Calculated properties

diamond-cubic Ge in Fd-3m, B on Ge's site next to Sn on Ge's site, at the measured lattice, charge -1 / r²SCAN (remark: such values missed their lab check; one k-point can split like atoms by about 0.3 eV) / initial-state Ge 2p core-level shift (CLS) in binding energy vs. pristine bulk, mean over 3 atoms 2.7 Å from the defect centre: -0.28 eV / initial-state Ge 2p core-level shift (CLS) in binding energy vs. pristine bulk, mean over 3 atoms 3.3 Å from the defect centre: -0.36 eV / initial-state Ge 2p core-level shift (CLS) in binding energy vs. pristine bulk, mean over 5 atoms 4.0 Å from the defect centre: -0.19 eV / initial-state Ge 2p core-level shift (CLS) in binding energy vs. pristine bulk, mean over 3 atoms 4.8 Å from the defect centre: -0.25 eV